r2SCAN on r2SCAN+rVV10 geometries gives a surface Hf atom (bonded to 6 O, and to Cl of the adsorbate; 1.6 Å below the adsorbate-free surface's top heavy atom; one of 3 alike) beside reacted SiCl4 (split into Cl3Si (on Hf and O) and Cl (on Hf)) on hydroxylated monoclinic HfO₂(-111) surface (2.3 terminal OH/nm², 2.3 bridging OH/nm²) (θ = 0.76 nm⁻²) (remark: other products may be lower) a Q_Bader of Hf (ground state) of 2.63 e, a final-state Bader charge of Hf, including the core-hole charge of 2.77 e and a CLS_max − CLS_min for Hf 4f7/2 over like atoms (initial state) of 0.23 eV.

DFT-r2SCAN gives substitutional hafnium in cubic molybdenum (Mo) (space group Im-3m) a Bader charge on Hf of 1.18 e, a magnetic moment on the Hf atom of 0.0 Bohr magnetons, a relaxation volume of 4.0 Å³ and a shortest hafnium-molybdenum distance of 2.78 Å.

r2SCAN on r2SCAN+rVV10 geometries gives a Hf atom (in HfI3; bonded to 3 I, and to 3 O of the surface) of the adsorbed product of the step O-H* + HfI4 → O-HfI3* + HI on hydroxylated α-Al₂O₃(0001) (15.3 bridging OH/nm²) (θ = 0.73 nm⁻²) (remark: the product may have lower forms) a Q_Bader of Hf (ground state) of 2.35 e, a final-state Bader charge of Hf, including the core-hole charge of 2.24 e and a gain in QTAIM electron population of the adsorbate due to the core hole (exaggerates the charge transfer) of 0.36.

DFT-r2SCAN predicts that a Hf atom (bonded to 5 O at 1.99 to 2.19 Å and 1 F at 2.02 Å; bonded to the added F; 3.6 Å into the monoclinic HfO2(010) from the electrode's outer plane) at interstitial F (2.6 Å into the monoclinic HfO2(010) from the electrode's outer plane) in a stack of monoclinic HfO₂(010) sandwiched between TiN(001) electrodes with an excess of 3.7 O atoms/nm² (remark: one small model of the interface; includes a wider rearrangement of the stack) has a topological (Bader) charge of Hf in the ground state of 2.68 e and an electron accumulation on the atom upon its core ionization, counted over bands within approx. 1 eV of the Fermi level of 0.24.

DFT-r2SCAN predicts that a defect pair of a fluorine substitutional on oxygen and a silicon substitutional on hafnium in monoclinic HZO (HfZrO₄) (space group Pc) (ferroelectric orthorhombic phase with alternating (001) planes of Hf and Zr, q = -1, at the O site neighboring 2 Hf at 2.13–2.25 Å and 2 Zr at 2.13–2.26 Å) has an atoms-in-molecules (AIM) charge of one hafnium atom 3.9 Å from the defect's center of 2.65 e, an atoms-in-molecules (AIM) charge of one zirconium atom 4.2 Å from the defect's center of 2.66 e, an atoms-in-molecules (AIM) charge of one oxygen atom 4.4 Å from the defect's center of -1.32 e, an atoms-in-molecules (AIM) charge of one zirconium atom 5.0 Å from the defect's center of 2.65 e and an atoms-in-molecules (AIM) charge of one oxygen atom 5.2 Å from the defect's center of -1.32 e.

r2SCAN on r2SCAN+rVV10 geometries gives a Hf atom (bonded to 4 Cl and H) of intact adsorbed HfCl4 on Si₀.₅Ge₀.₅(100)-(2×1) with the dangling bond of every dimer atom saturated by one H (θ = 0.82 nm⁻²) (remark: one random arrangement of the alloy) a Q_Bader of Hf (ground state) of 2.31 e.

r2SCAN on r2SCAN+rVV10 geometries predicts that a Hf atom (in C9H24HfN3; bonded to 3 N, H and 2 C, and to N of the surface) of the adsorbed product of the step Hf(NEtMe)4 → Hf(NEtMe)3* + NEtMe* on bare β-Si₃N₄ (0001) surface (θ = 0.67 nm⁻²) (remark: the surface is metastable, as it has a lower form; the product may have lower forms; less sure, as electrons probably drifted into a level that the hole pulls down) has a final-state Bader charge of Hf, including the core-hole charge of 2.27 e and a gain in QTAIM electron population of the adsorbate due to the core hole (exaggerates the charge transfer) of 0.42.

r2SCAN on r2SCAN+rVV10 geometries predicts that a Hf atom (in C6H18HfN3; bonded to 3 N, and to 2 Ge of the surface) of the adsorbed product of the step Hf(NMe2)4 → Hf(NMe2)3* + NMe2* on Ge(100)-p(2×2) (clean, buckled dimers) (θ = 0.78 nm⁻²) (remark: the product may have lower forms; less sure, as electrons probably drifted into a level that the hole pulls down) has a final-state Bader charge of Hf, including the core-hole charge of 1.93 e and a gain in QTAIM electron population of the adsorbate due to the core hole (exaggerates the charge transfer) of 0.65.

r2SCAN on r2SCAN+rVV10 geometries predicts that a Hf atom (in C6H18HfN3; bonded to 3 N, and to 3 Ru of the surface) of the adsorbed product of the step Hf(NMe2)4 → Hf(NMe2)3* + NMe2* on clean Ru(0001) (θ = 0.99 nm⁻²) (remark: the product may have lower forms) has a Q_Bader of Hf (ground state) of 2.03 e, a final-state Bader charge of Hf, including the core-hole charge of 1.76 e and a gain in QTAIM electron population of the adsorbate due to the core hole (exaggerates the charge transfer) of 1.10.

r2SCAN on r2SCAN+rVV10 geometries gives a Hf atom (in C12H30HfN3; bonded to 3 N, and to 2 O of the surface) of the adsorbed product of the step O-H* + Hf(NEt2)4 → O-Hf(NEt2)3* + HNEt2 on SiO₂(101) (α-cristobalite, single SiOH: 4.9 nm⁻²) (θ = 0.61 nm⁻²) (remark: the product may have lower forms) a Q_Bader of Hf (ground state) of 2.43 e, a final-state Bader charge of Hf, including the core-hole charge of 2.46 e and a gain in QTAIM electron population of the adsorbate due to the core hole (exaggerates the charge transfer) of 0.20.

DFT-r2SCAN gives Hf on C's site at the coherent twin boundary on (111) in cubic carbon (C) (space group Fd-3m) (defect charge of 0) a Q_Bader(Hf), site nearest the fault plane of 1.85 e, a d_min(Hf–X) at the site nearest the fault plane, X = any neighboring atom of 1.893 Å, a net atomic charge of Hf from Bader analysis, far from the fault of 1.87 e, a shortest bond length of Hf in the bulk-like region away from the fault of 1.907 Å and a relaxation volume far from the fault of 16.4 Å³.

DFT-r2SCAN predicts that a Hf atom (bonded to 6 O at 2.04 to 2.16 Å; 2.9 Å into the amorphous HfO2 from the electrode's outer plane) in a stack of amorphous HfO₂ sandwiched between two Pt(111) electrodes (remark: one small model of the interface; the stack has a lower, rebuilt form) has a topological (Bader) charge of Hf in the ground state of 2.65 e and an electron accumulation on the atom upon its core ionization, counted over bands within approx. 1 eV of the Fermi level of 0.11.